{"formula": "Ba2Pd4Sn3Bi", "sg": "P-4m2", "xc": "r²SCAN", "lattice parameter along the a axis [Å]": 4.799, "unit-cell parameter c [Å]": 10.89, "crystallographic density Dx [g/cc]": 8.379, "average nearest-neighbour interatomic distance [Å]": 2.907}
{"formula": "HfCr6Ge6", "sg": "P6/mmm", "xc": "GGA-PBE", "lattice parameter along the a axis [Å]": 5.044, "unit-cell parameter c [Å]": 8.278}